Task: estimate the GGA-PBEsol result for orthorhombic ScSbGa$_{2}$YN$_{5}$ [Imm2].
Answer: formation enthalpy -0.59 eV/atom

Q: What does r2SCAN meta-GGA give for a neutral vacancy on the aluminum sublattice ($\mathrm{V_{Al}}$) (next to 4 As) in tetragonal Al$_{3}$As$_{2}$Sb [I$\bar{4}$m2] (54-site supercell)?
A: The mean radial shift ⟨Δr⟩ of the defect's first neighbours (negative if inward) is -0.007 Å and the largest atomic shift in the host crystal is 0.064 Å.

Q: What does GGA-PBEsol give for Cu substituting for Mg in MgZnO2 [P3m1] (1 in 9)?
A: The total magnetic moment per cell is 1 μB and the largest on-site spin moment is 0.576 μB.

Task: estimate the GGA-PBE result for the (101) surface of KFe2As2 [I4/mmm] (7.2 Å film).
Answer: average nearest-neighbour interatomic distance 2.520 Å, slab thickness between the outermost nuclei 6.276 Å and closest atom–atom distance 2.293 Å